Within r2SCAN+rVV10, C13H10N2O2 (P-1) is found to have a mean Bader atomic volume of carbon of 10.1 Å^3, a mean Bader atomic volume of hydrogen of 5.7 Å^3, a mean Bader atomic volume of oxygen of 17.1 Å^3 and a mean Bader atomic volume of nitrogen of 19.0 Å^3. Tl4HgPu3O12 (C2/m) was studied in r2SCAN+U, where its total spin moment (SOC included) equals 5.63 μB per formula unit.